Computed values

1. In4S2Se3Te [Pm], at 3 GPa: r²SCAN+D3(BJ) lattice constant a 6.850 Å, lattice constant b 3.882 Å, lattice constant c 9.198 Å, density 6.027 g/cm³, mean distance to the nearest neighbour 2.581 Å, shortest distance from Se to its first shell of neighbours 2.560 Å
2. thortveitite-type Mg2P2O7: r²SCAN (remark: doubtful) hole mass (harmonic mean over directions) 2.206 m_e
3. MgIrNiGa [No. 216]: PBEsol+DMFT largest lasting moment of a d shell in the paramagnet 0.095 μB, largest instantaneous moment of a d shell 0.938 μB, mass enhancement of the quasiparticles 1.214
4. C3H5AuIN [P21/m]: DD-RSH-CAM theoretical smallest direct gap 5.833 eV
5. TlBiSTe [R3m]: PBEsol energy of formation -0.3 eV per atom
6. SeOH2 [No. 29], at 1.5 GPa: HSE06+D3 mean electron mass 0.44 electron masses
7. Nb4Al2BC [No. 149], on the lattice of Nb4Ga2BC: r²SCAN density of states within about 0.4 eV of the Fermi level 0.354 states/eV per atom
8. LiGeBiS3 [No. 156]: MACE-MPA-0 (machine-learned potential) shear modulus (Hill average) 19.03 GPa, Young's modulus (Hill average) 50.48 GPa, elastic constant C11 81.70 GPa, elastic constant C12 37.54 GPa, elastic constant C13 32.46 GPa, elastic constant C33 70.01 GPa
9. Sr2Cu2Al [No. 166], +2.4% biaxial strain in the (0001) plane, other dimensions held: HSEsol theoretical band gap 0.0 eV
10. NbRh2 [Fd-3m]: r²SCAN-L theoretical band gap 0.0 eV
11. L12 PtNi3 [No. 221], no spin: PBEsol density of states within about 0.4 eV of the Fermi level 2.043 states/eV per atom, energy relative to the ferromagnetic start 40.06 meV per Ni atom
12. Sc4SbTe3 [No. 25]: r²SCAN density 5.496 g/cm³, mean distance to the nearest neighbour 2.937 Å, lattice constant a 4.183 Å, lattice constant b 6.822 Å, lattice constant c 7.247 Å, mean distance from the Te site to its 6 nearest neighbours 2.970 Å